Simulation summary

Li3LaPSb(11-20) slab [P3m1], thickness t = 8.9 Å by DFT-PBE => ⟨d_NN⟩ 2.628 Å, height difference between the highest and lowest nuclei in the film 7.176 Å, minimum nearest-neighbour distance 2.473 Å
Li4NCl(11-20) slab [R-3m], thickness t = 3.6 Å by DFT-PBEsol => ⟨d_NN⟩ 1.953 Å, height difference between the highest and lowest nuclei in the film 2.126 Å, minimum nearest-neighbour distance 1.866 Å
AlBN2 [P3m1], (11-20) surface, 5.7 Å film by DFT-PBEsol => ⟨d_NN⟩ 1.548 Å, height difference between the highest and lowest nuclei in the film 4.666 Å, minimum nearest-neighbour distance 1.448 Å
ZnO [P42/mnm], (110) surface, 9.8 Å film by DFT-r2SCAN => ⟨d_NN⟩ 1.898 Å, height difference between the highest and lowest nuclei in the film 7.590 Å, minimum nearest-neighbour distance 1.814 Å